Q: What does one-shot HSE06 on r²SCAN+rVV10 orbitals and geometries give for a free-standing (210)-cut slab of Pbca TiO2 (brookite) containing 4 layers of metal atoms (indexed on a 9.2 × 5.4 × 5.1 Å cell, with 7 H2O taken up on each face per 73 Å² cell) (remark: not checked against measurements; these methods wrongly put other TiO2 phases below rutile)?
A: The total energy minus the energies of bulk rutile (P42/mnm) and isolated H2O at 0 K is -173.1 meV per cation and the relative energy of the corresponding bulk phase (bulk rutile, P42/mnm, taken as zero) is -42.7 meV per cation.